HSE06-D3(BJ)//r2SCAN+rVV10 with a CCSD(T) cluster correction predicts that the etch step (*O)3SiF + HF(g) + NH3(g) → (*O)2SiF2 + *OH + NH3(g) (HF breaking the Si-O back bond, with NH3 as the proton's relay) on amorphous SiO2 surface with 1.4 free OH/nm² (at the Si that starts bonded to F at 1.58, O at 1.63, O at 1.63 and O at 1.65 Å, whose 1.65 Å bond breaks, 1.45 nm² cell) (remark: not checked against measurements; one patch of a glass that a learned potential made; one site of one small amorphous model; the surface is metastable, as it has a lower form) has a pre-reaction coadsorption energy of the two molecules (negative values indicate binding) of -1.04 eV, an E(separated products) − E(separated reactants) of -2.00 eV, an energy of reaction from infinitely separated reactants to surface-bound products prior to desorption of -2.53 eV and a desorption energy of the gas-phase product of 0.53 eV.